DFT results

## niobium diboride (P6/mmm), F_i diffusion
r2SCAN meta-GGA results
remark: not checked against measurements; the real crystal is probably full of vacancies, unlike this ideal one
migration energy for three-dimensional diffusion excluding zero-point energy: 0.97 eV
E_m (3D diffusion, with ZPE): 0.95 eV

## monoclinic hafnium dioxide, S-H pair (S_O–H_i), charge 0, spin 1/2, on the O site with 3 Hf at a mean 2.08 Å, about C1 symmetry, nucleus: O with 3 Hf at 2.08 to 2.12 Å, 4.16 Å from the atom with the most spin
PBEsol on HSE06 geometries results
remark: this charge is never the stable one
a_iso(¹⁷O): -13.5 MHz
anisotropic part b of the ¹⁷O hyperfine interaction (A∥ = a_iso + 2b): -4.58 MHz
C_Q(¹⁷O): -1.08 MHz
integrated spin magnetization in the atom's Voronoi volume: 0.032 electrons

## substitutional chlorine impurity (Cl_O) in amorphous In-Ga-Zn-O of composition In:Ga:Zn = 4:2:3, at an O site originally bonded to Zn at 2.08 Å, In at 2.11 Å, In at 2.18 Å, In at 2.21 Å
HISS results
remark: a learned potential made the glass; not checked against measurements; one site in one model
Fermi level, counted upwards from the conduction band minimum, at which the ion takes two electrons and parts into a neutral O vacancy and a distant ion (charge +1): 0.23 eV

## BiSbTe3 (P2/m), Pb replacing Bi (PbBi), an ordered alloy
r2SCAN+rVV10 results
Bader charge of the Pb atom in charge state -1: 0.68 e

## zincblende indium(III) phosphide (F-43m), P-S pair (PIn–SP), charge +1, C3v symmetry, local vibrational mode: the 3rd highest of 6 found about its light atoms, 2-fold degenerate, in a phonon gap
r2SCAN meta-GGA results
remark: its lab check passed, but had no case like this; further local modes may be missing
wave number within the harmonic approximation: 282 cm-1
vibrational wavenumber in the harmonic approximation using a cell with 64 sites and a single k point: 282 cm-1
harmonic frequency with ³⁴S substituted for the defect's ³²S: 279 cm-1

## beta-trisilicon tetranitride, Ti-H pair (Ti_Si–H_i), net spin 1 μB at charge 0 and 0 μB at charge -1, in a metastable form at charge 0
HSE06 hybrid DFT results
remark: a lower electronic state was found; one vibration describes it poorly; such values missed their lab check
Huang–Rhys factor for lattice relaxation after the charge-state change -1 → 0, evaluated in charge state 0: 12
accepting-mode phonon energy ħΩ for charge state 0, along the 0/-1 configuration coordinate: 148 meV
Huang–Rhys factor for lattice relaxation after the charge-state change 0 → -1, evaluated in charge state -1: 51
accepting-mode phonon energy ħΩ for charge state -1, along the 0/-1 configuration coordinate: 76 meV

## one Ga atom on substrate-free monolayer 1H-TaS2 with an isolated O_S point defect in the top S sublayer, where it lands from above
rev-vdW-DF2 results
net Bader charge of Ga: 0.72 e
Hirshfeld atomic spin moment, Ga: 0.00 μ_B
total spin magnetic moment: 0.0 μ_B
shortest Ga–O interatomic distance: 2.17 Å
shortest Ga–Ta interatomic distance: 3.31 Å

## Y at the coincidence interface of Mo(001) with TiN(001), one solute atom per 0.79 nm², matched at 8:9 surface cells, rotated by 45°, TiN strained by -0.7% and -0.7%
r2SCAN meta-GGA results
remark: not checked against measurements; an idealized interface, with no sites tried inside the TiN
minimum segregation energy over all sites, relative to a substitutional site in bulk Mo (negative if bound): -2.63 eV

## hydroxylated hexagonal La2O3(0001) surface at a coverage of 10.0 OH nm⁻², Ta atom (in C8H24N4Ta; bonded to 4 N, and to 2 O of the surface) of the adsorbed product of the step O-H* + Ta(NMe2)5 → O-Ta(NMe2)4* + HNMe2, coverage 0.83 per nm²
r2SCAN on r2SCAN+rVV10 geometries results
remark: one of several forms of this termination; the surface is metastable, as it has a lower form; the product may have lower forms
net Bader charge of the tantalum atom in the ground state: 2.70 e

## rearranged F-bearing amorphous Al2O3 surface in which 5.4 O atoms per nm² have each been replaced by 2 F, reaction O(surface) + 2 HF(g) → 2 F(surface) + H2O(g), 1.11 nm² cell
HSE06//r2SCAN+rVV10 results
remark: not checked against measurements; a rebuilt layer, which a real surface needn't reach; one patch of a glass that a learned potential made
incremental reaction energy, averaged from 3.6 per nm² up to this coverage: -1.57 eV

## CoSi2 (Fm-3m), dissolved Pd, rich limits set by the pure elements or spontaneous vacancies, ignoring other compounds
RPBE on r2SCAN geometries results
remark: not checked against measurements; this route is in doubt
equilibrium activation energy for diffusion by the interstitial mechanism, relative to its most stable site (Co-rich limit): 2.55 eV
equilibrium activation energy for diffusion by the interstitial mechanism, relative to its most stable site (Si-rich limit): 3.17 eV

## the reaction CH3Cl* → CH3* + Cl* on Cu(111)
rev-vdW-DF2 results
remark: this method missed its lab check
E_a from the adsorbed reactant: 0.80 eV
apparent activation barrier, referenced to the gas-phase reactant: 0.48 eV

## short-circuited TiN(111)/Hf0.5Zr0.5O2(001)/TiN(111) capacitor with a polar Pca2_1 film and Ti-terminated electrodes, 8 cation planes thick, ordered alloy, rock-salt TiN strained to fit the film, abrupt single-domain model, polarization counted from cubic fluorite, with Ru in place of the metal of the electrode's first plane at its top interface, polarized toward the top interface, planes counted from the interface that the polarization points away from
r2SCAN+rVV10 results
remark: not checked against measurements
PDOS of cation plane 1 at the Fermi level: 0.15 per eV per cation
PDOS of cation plane 2 at the Fermi level: 0.0056 per eV per cation
PDOS of cation plane 3 at the Fermi level: 0.00051 per eV per cation
PDOS of cation plane 4 at the Fermi level: 4.1e-05 per eV per cation
PDOS of cation plane 5 at the Fermi level: 1.3e-05 per eV per cation
PDOS of cation plane 6 at the Fermi level: 0.00014 per eV per cation

## HfO2 with an interfacial layer of SiO2 on Si0.5Ge0.5(001) strained to match silicon, O atom (bonded to 1 Si at 1.61 Å and 2 Hf at 2.11 to 2.26 Å; 0.4 Å into the amorphous SiO2 from the SiO2/HfO2 interface nearest the channel's lower face) in a stack
HSE06 ΔSCF results
remark: atoms' shifts narrowly missed their lab check; one small model of the interface; the alloy is an ordered stand-in
O 1s core-level shift (CLS) from the average BE inside the amorphous SiO2 covering the channel's upper face: -0.37 eV

## rutile stannic oxide, In-In pair (InSn–InSn), charge 0, spin 1, about Cs symmetry, nucleus: Sn with 6 O at 2.01 to 2.16 Å, 5.13 Å from the atom with the most spin
r2SCAN on HSE06 geometries results
remark: the isotropic part lacks core polarization
Fermi contact term of the ¹¹⁹Sn hyperfine interaction: 68.0 MHz
A_dip(¹¹⁹Sn) (A∥ = A_iso + 2A_dip): 2.76 MHz

## tantalum mononitride (Fm-3m), free-standing [110] nanowire (d = 0.42 nm), 4 atoms per repeat, as Ta2N2, in a competing spin state with moments of up to 0.23 μB that sum to 0.47 μB
PBEsol on rescaled r2SCAN geometries results
energy per 4-atom cell above the magnetic state with local moments of up to 0.31 μB totaling 0.66 μB: 0.009 eV

## oxygen interstitial defect in a-Ga-Zn-O, Ga/Zn = 1/2, at a site where it rests at charge 0 as a peroxide ion, with O bonded to Ga at 1.97 Å, Zn at 2.29 Å, and O bonded to Zn at 2.05 Å, Ga at 2.11 Å, Zn at 2.21 Å
HISS results
remark: a learned potential made the glass; not checked against measurements, and a related check on crystals missed; a single hole may be bound too weakly; one site in one model
effective U of the defect: -1.29 eV

## second transition state in the aqueous acid hydrolysis of the Si-O bond of Si(OSiH3)(OH)2-OSiH3 (a cluster model of SiO2) by H3O⁺, 2 further explicit waters, etchant at 1 mol/L, associative path; at this point: Si-O breaks and H transfer
ωB97M-V/SMD//B3LYP-D4 results
Wiberg bond index of the Si–O bond to the leaving group: 0.21
intrinsic atomic orbital partial charge on the central silicon atom: 1.92 e
IAO atomic charge on the departing O atom: -0.86 e

## MgZnO2 (Pmc21) with 12.5% of the Mg sites occupied by Si (2.6×10²¹ cm⁻³), ordered alloy, periodic array of neutral dopants, at the undoped r2SCAN lattice, no spin-orbit coupling
r2SCAN meta-GGA results
remark: the same calculation in HSE06 missed its lab check
Burstein–Moss shift of the undoped host at the same electron concentration in the rigid-band approximation: 2.204 eV
m*_opt (undoped host, rigid bands, same electron concentration): 0.752 mₑ
unscreened Drude plasma frequency of the pure host with equivalent rigid-band electron doping: 3.12 eV

## Si–Ge bond cleavage in SiH3-GeH3 (a cluster model of SiGe) by NH2O⁻ in aqueous solution, 3 further explicit waters, etchant at 1 mol/L, associative path
ωB97M-V/SMD//B3LYP-D4 results
remark: this method missed its lab check
Gibbs free energy of association of the separated reactants into the reactant complex at 25 °C: 28.3 kJ mol⁻¹
relative Gibbs energy of TS1 (Si-O formation, 25 °C, separated reactants taken as zero): 32.3 kJ mol⁻¹
Gibbs free energy of the first intermediate (adduct) relative to the separated reactants at 25 °C: 1.8 kJ mol⁻¹
G(INT2) − G(separated reactants) at 25 °C (bond broken, new group on the center): 2.6 kJ mol⁻¹
ΔG‡ for H transfer via TS3 measured from the separated reactants at 25 °C: 44.4 kJ mol⁻¹
Gibbs free energy change from the separated reactants to the product complex at 25 °C: -67.0 kJ mol⁻¹

## HCl-mediated splitting of the Hf–O bond in the Hf(OSiH3)2(OH)-OSiH3 cluster model of hafnium silicate in aqueous media, 3 further explicit waters, etchant at 1 mol/L, its parts already together, a path on which the metal first binds the new group
LC-ωPBE-D3(BJ)/SMD//B3LYP-D4 results
remark: this method missed its lab check; the change with temperature is unreliable; the metal has fewer neighbors than in many solids, so may react far more easily than its film; the metal may hold too few waters; ωB97M-V's barriers on metals are below measured ones; forms with a further bridge, which can be much lower, were left out
log10 of the Eyring rate constant per bond (s⁻¹) at 80 °C and 1 M preassociated etchant: 2.8

## Al(C2H5)3* dissociation to Al(C2H5)2* and C2H5* on Al–Rh-terminated RhAl(110) with an adlayer of 15.8 Al atoms nm⁻², 1.01 nm² cell
rev-vdW-DF2 results
remark: the surface itself rearranges
TS Al···C distance (bond cleavage): 2.80 Å
imaginary frequency of the transition state (magnitude, rigid slab): 21 cm-1
zero-point energy correction to the forward activation energy: -0.01 eV

## In2O3 (amorphous), In atom (bonded to 5 O; to 6 O without the defect; 2.57 Å from the defect) at an O vacancy (charge +2; the missing O was bonded to 4 In; nearest metals In at 2.1 Å, In at 2.1 Å, In at 2.6 Å, In at 3.0 Å and In at 3.5 Å)
HSE06 on r2SCAN geometries results
remark: such values missed their lab check, which had only other elements; a learned potential made the glass
¹¹⁵In C_Q: 150 MHz

## the reaction HCOOH* → HCO* + OH* on Ru(0001) precovered with 1.3 (Cp) per nm², 1.59 nm² cell
optB88-vdW//rev-vdW-DF2 results
remark: the same calculation in rev-vdW-DF2 missed its lab check on clean surfaces' barriers; an adsorbed state may be short-lived
activation energy of the reverse reaction from the separately adsorbed products: 0.73 eV